Simulation summary

Pb3TeO6 (C2/m, #12) | DFT-r2SCAN | electronic permittivity by r2SCAN: 5.63